Simulation summary

[LAK on r2SCAN geometries] amorphous InGaZnO4 (cooled at 270 K/ps), O atom (bonded to 2 In, 1 Ga and 1 Zn; 3.70 Å from the defect) at interstitial H (charge -1; as H on metal; nearest metals Ga at 1.6 Å, Zn at 2.3 Å, Zn at 2.5 Å, In at 3.1 Å and Ga at 3.1 Å) (remark: such values missed their lab check; a learned potential made the glass; usually not the lowest form at this charge): ¹⁷O quadrupole coupling C_Q (eQV_zz/h) = 1.58 MHz
[r2SCAN-D4//ωB97X-D3(BJ)] gas-phase dissociative electron attachment e⁻ + InH2(NMe2) → InH(NMe2) + H⁻ (remark: not checked against measurements): Eth (thermochemical, 0 K) = 2.25 eV
[harmonic transition-state theory on RPBE//rev-vdW-DF2] Me-amd* + SiI2* formation from SiI2N(C(CH3)(NCH3))(CH3)* on (111)-oriented, Si-terminated CoSi2, Me-amd: N,N'-dimethylacetamidinate: log10 of the forward rate coefficient in s⁻¹ at 200 °C = 4.9, log10 of the forward rate coefficient in s⁻¹ at 300 °C = 6.2, log10 of the forward rate coefficient in s⁻¹ at 400 °C = 7.2, log10 of the reverse rate constant in s⁻¹ at 300 °C, per site at unit coverages = 4.9
[HSE06 on r2SCAN geometries] a-InGaZnO (In:Ga:Zn = 3:1:1), O atom (bonded to 2 In and 2 Zn at 2.01 to 2.15 Å), pristine, quenched model 2 (remark: such values missed their lab check; a learned potential made the glass): ¹⁷O quadrupole coupling C_Q (eQV_zz/h) = 2.60 MHz
[ωB97M-V/SMD//B3LYP-D4 with no outer waters] Pd(NH3)3(OH)⁺ (aq), singlet, square-planar structure: energy of the highest occupied molecular orbital = -9.446 eV, orbital energy of the possibly diffuse LUMO = 0.782 eV, continuum-model energy of solvation = -319.5 kJ/mol, molecular dipole moment referenced to the center of mass = 10.30 D
[r2SCAN] β-Si3N4 [P6_3/m, #176], Os_Si defect, net magnetization 0 μB (q = 0), 1 μB (q = -1): mass-weighted structural difference ΔQ = (Σ mi ΔR_i²)^½ between charge states 0 and -1 = 2.12 amu^½ Å, largest shift in atomic position between the relaxed 0 and -1 charge states = 0.15 Å
[r2SCAN] interstitial H in amorphous Ga-Zn oxide (Ga:Zn = 1:2) (remark: a learned potential made the glass; not checked against measurements; leaves out levels buried in the valence band; some of its traps are shallow in r2SCAN, and may ionise in a larger cell): standard deviation over sites of the filled Kohn-Sham defect level (charge -1, as a hydroxyl beside two trapped electrons) = 0.34 eV
[optB88-vdW//r2SCAN+rVV10] amorphous SiO2 with 4.1 OH per 100 Å² of surface, reaction Ru(PhEt)(Et-chd) → Ru(PhEt)* + Et-chd (Ru(PhEt)(Et-chd) = (1-ethyl-1,4-cyclohexadiene)(ethylbenzene)ruthenium) at a full inhibitor layer of acetic acid (bound by AcOH + OH* → C2H3O2* + H2O; 3.4 per nm²), less one molecule per cell,, 1.45 nm² supercell (remark: not checked against measurements; one patch of a glass that a learned potential made; the separated products may be too high; the slab has a lower form): ΔE, separated reactants → separated products = 0.93 eV
[r2SCAN+rVV10] charge-compensated Y/Si co-doped polar orthorhombic HfO2 (Pca2_1) with Y on 6.25% and Si on 3.12% of cation sites and vacancies on 1.56% of O sites, fully relaxed, one Hf29Y2SiO63 SQS, lowest unconstrained polarization switching pathway found for 32 f.u. (remark: the saddle is unconfirmed): volume per cation site at the transition state = 33.66 Å^3, theoretical E_gap (at the transition state) = 4.8 eV
[HSE06//r2SCAN+rVV10] a rearranged form of bare β-Ga2O3(010), after adsorbing 2.9 H per nm², 1.37 nm² cell (remark: a rebuilt layer, which a real surface needn't reach): Ev of the slab's upper half relative to E_vac = -7.84 eV, LUMO energy of the top half of the slab with respect to the vacuum level = -3.40 eV
[PBEsol] hexagonal LuAgPb [P-62m, #189], r2SCAN-optimized geometry: Fermi velocity averaged over the Fermi surface = 4.48 ×10⁵ m/s
[ωB97M-V//ωB97X-D3(BJ)] gaseous Sb(SiMe3)2, name: bis(trimethylsilyl)antimony: contribution of antimony 5p atomic orbitals to the molecular orbital holding the excess electron in the relaxed anion = 87 %, contribution of silicon 3p atomic orbitals to the molecular orbital holding the excess electron in the relaxed anion = 5 %, rms radius of the added electron's orbital at the anion equilibrium geometry = 2.0 Å
[scalar-relativistic r2SCAN] an isolated pair of neutral H and Au atoms, lowest electronic state found, head-on collision, by centre-of-mass energy (remark: not checked against measurements): distance of closest approach at 1000 eV = 0.2261 Å, distance of closest approach at 3000 eV = 0.132 Å
[r2SCAN+rVV10] Al2SiO5 in non-crystalline form, reaction Si-O + NH3 → Si-NH2 + H-O of one molecule with one Si-O bond, at one 1.61 Å bond between the attacked Si (bonded to 4 O) and the leaving O (bonded to 1 Si and 1 Al, bond angle 122°), selected for its low transition state (remark: barely checked against measurements; a learned potential made the glass; other bonds change too; probably about 0.2 eV too low, to judge by coupled cluster on molecules; the search is unsure in glasses with a metal; the attacked bond doesn't fully break): saddle-point energy (isolated molecule + pristine glass taken as zero) = 0.52 eV
[PBEsol ΔSCF on r2SCAN+rVV10 geometries] bare TiN (100) substrate, O atom (in CH3O2S; bonded to S, and to Ti of the surface; one of 2 alike) of reacted MeSO3H (split into CH3O2S (on Ti) and OH (on Ti)), adsorbate coverage of 0.86 per nm² (remark: not checked against measurements; other products may be lower): core-level O 1s binding-energy shift (relative to O bonded to S in gaseous MeSO3H, after adding the adsorbate-free surface's work function) = -3.43 eV
[HISS] chlorine interstitial (Cl_i) in amorphous In-Zn oxide with In:Zn = 2:1, Fermi level at the conduction band edge, relative to ½Cl2 (remark: a learned potential made the glass; not checked against measurements): std. dev. of formation energy over sites, q = -1 = 0.36 eV